Within r²SCAN, Ca2IrTaO6 (R-3) is found to have a crystal density of 7.68 g cm⁻³, an energy above the convex hull of competing phases of 67 meV per atom and an E_coh per atom of 6.28 eV/atom.

Within r²SCAN, beryllium aluminium oxide (BeAl2O4) (P-3m1) is found to have a crystal density of 3.68 g cm⁻³, an energy above the convex hull of competing phases of 60 meV per atom and an E_coh per atom of 6.36 eV/atom. As measured, BeAl2O4 (chrysoberyl, Pnma) has a density of 3.73 g/cm³ (alexandrite variety).

Within r²SCAN, CaPd3 (R-3m) is found to have a crystal density of 8.16 g cm⁻³, an energy above the convex hull of competing phases of -12 meV per atom, an E_coh per atom of 4.17 eV/atom and a total DOS at the Fermi energy of 0.74 per eV per atom.

Within r²SCAN, schreibersite-type FeNi2P is found to have a crystal density of 7.70 g cm⁻³, an energy above the convex hull of competing phases of -18 meV per atom, an E_coh per atom of 4.75 eV/atom and a total DOS at the Fermi energy of 0.43 per eV per atom.

Within r²SCAN, CaCu5 (P6/mmm) is found to have a crystal density of 6.73 g cm⁻³, an energy above the convex hull of competing phases of -30 meV per atom, an E_coh per atom of 3.71 eV/atom and a total DOS at the Fermi energy of 0.38 per eV per atom.

Within r²SCAN+rVV10, CsCuSc2O4 (P-6m2) is found to have a crystal density of 5.09 g cm⁻³, an energy above the convex hull of competing phases of 107 meV per atom and an E_coh per atom of 5.84 eV/atom.

ZrNbN2 (R-3m) was studied in GGA-PBE, where its crystal density equals 7.71 g cm⁻³, its energy above the convex hull of competing phases equals 75 meV per atom, its E_coh per atom equals 7.29 eV/atom and its total DOS at the Fermi energy equals 0.37 per eV per atom.

LaMg2Ir3 (P6/mmm) was studied in GGA-PBE, where its crystal density equals 11.22 g cm⁻³, its energy above the convex hull of competing phases equals 169 meV per atom, its E_coh per atom equals 5.22 eV/atom and its total DOS at the Fermi energy equals 0.69 per eV per atom.

NiBe4Al (R3m) was studied in r²SCAN, where its crystal density equals 3.55 g cm⁻³, its energy above the convex hull of competing phases equals 62 meV per atom, its E_coh per atom equals 4.15 eV/atom and its total DOS at the Fermi energy equals 0.17 per eV per atom.

Within GGA-PBE, BaThIr7 (R-3m) is found to have a crystal density of 16.78 g cm⁻³, an energy above the convex hull of competing phases of 18 meV per atom, an E_coh per atom of 6.91 eV/atom and a total DOS at the Fermi energy of 0.89 per eV per atom.

lithium metaantimonate (LiSbO3) (Fddd) was studied in r²SCAN, where its crystal density equals 4.97 g cm⁻³, its energy above the convex hull of competing phases equals 59 meV per atom and its E_coh per atom equals 4.32 eV/atom.

Within r²SCAN, HgTiTe2 (P63/mmc) is found to have a crystal density of 6.96 g cm⁻³, an energy above the convex hull of competing phases of 99 meV per atom and an E_coh per atom of 2.94 eV/atom.

LuOs2Si2 (I4/mmm) was studied in r²SCAN+rVV10, where its crystal density equals 12.58 g cm⁻³, its energy above the convex hull of competing phases equals -80 meV per atom, its E_coh per atom equals 7.01 eV/atom and its total DOS at the Fermi energy equals 0.53 per eV per atom.

Within r²SCAN, samarium(III) oxide (Sm2O3) (Cmc21) is found to have a crystal density of 7.69 g cm⁻³ and an energy above the convex hull of competing phases of 33 meV per atom. As measured, Sm2O3 (phase not stated) has a density of 7.11 g/cm³.

MgAgAs-type LuPtSb was studied in r²SCAN, where its crystal density equals 11.93 g cm⁻³, its energy above the convex hull of competing phases equals -215 meV per atom and its E_coh per atom equals 5.50 eV/atom.

Within r²SCAN+rVV10, NbRuBi (F-43m) is found to have a crystal density of 10.94 g cm⁻³, an energy above the convex hull of competing phases of 51 meV per atom and an E_coh per atom of 5.49 eV/atom.

Within r²SCAN+rVV10, Y2CdSe4 (P2/c) is found to have a crystal density of 5.14 g cm⁻³, an energy above the convex hull of competing phases of 37 meV per atom and an E_coh per atom of 4.71 eV/atom.

Zr3Cu2As2Te2 (R-3m) was studied in GGA-PBEsol, where its crystal density equals 7.36 g cm⁻³ and its total DOS at the Fermi energy equals 0.51 per eV per atom.

Within r²SCAN+D4, platinum ditelluride (PtTe2) (Pbca) is found to have a crystal density of 8.76 g cm⁻³ and an energy above the convex hull of competing phases of 142 meV per atom. Experiment gives PtTe2 (moncheite, P-3m1) a density of 10.16 g/cm³.

Zr3Al3Si4 (Cmmm) was studied in r²SCAN, where its crystal density equals 4.61 g cm⁻³, its E_coh per atom equals 5.23 eV/atom and its total DOS at the Fermi energy equals 0.18 per eV per atom.

Within r²SCAN, Ir3Zn (P63/mmc) is found to have a crystal density of 18.92 g cm⁻³, an energy above the convex hull of competing phases of 191 meV per atom, an E_coh per atom of 5.64 eV/atom and a total DOS at the Fermi energy of 1.35 per eV per atom.

Within r²SCAN, LaPdBi2 (P4/nmm) is found to have a crystal density of 9.96 g cm⁻³, an energy above the convex hull of competing phases of 25 meV per atom, an E_coh per atom of 3.95 eV/atom and a total DOS at the Fermi energy of 0.67 per eV per atom.

Within r²SCAN, Sc3Mg2Hf2Al13 (P4mm) is found to have a crystal density of 4.23 g cm⁻³, an E_coh per atom of 4.15 eV/atom and a total DOS at the Fermi energy of 0.331 per eV per atom.

NdOsSi3 (I4mm) was studied in r²SCAN, where its crystal density equals 7.78 g cm⁻³, its energy above the convex hull of competing phases equals 16 meV per atom and its total DOS at the Fermi energy equals 0.34 per eV per atom.